Computed values

Q: What does MEAM (force field) give for Pt3Cu in Pmmm (at 2.5 GPa)?
A: The lowest zone-center optical phonon frequency (negative if imaginary) is 89.76 cm⁻¹.

Q: What does PBEsol give for Sr2HfRuO6 in P4/mcc?
A: The density of states N(E) averaged over approximately E_F ± 0.4 eV is 0.466 states/eV per atom and the maximum spin magnetic moment on a single atom is 0.000 Bohr magnetons.

Q: What does r²SCAN give for lithium bromide (LiBr) in Fm-3m (lattice parameters set to LiCl values)?
A: The mean nearest-neighbour distance is 2.546 Å and the mean distance between the bromine site and the 6 closest atoms is 2.546 Å.

Task: estimate the PBE result for ordered Ga0.5Al1.5O3 in R3 (+1.8% shear, axes [11-20] and [0001]).
Answer: CBM effective mass 0.38 m_e

Q: What does vdW-DF2 give for Zr3GeO8 in C2/m (on the lattice of Sn3GeO8)?
A: The directionally averaged hole effective mass (harmonic mean) is 2.058 m_e.

Q: What does r²SCAN give for Mn3NiSn2O8 in Imma?
A: The magnetic moment per atom is 0.21 μB per atom.

Q: What does PBE give for PbSi5Ge6 in P3m1?
A: The V/N is 23.6 A^3/atom.

Task: estimate the PBE result for CaMnO2 in C2/m (under biaxial strain of -0.8% in the (001) plane).
Answer: maximum spin magnetic moment on a single atom 4.415 Bohr magnetons, strain energy per atom 1.411 meV atom⁻¹ and average in-plane stress (tensile positive) -2.042 GPa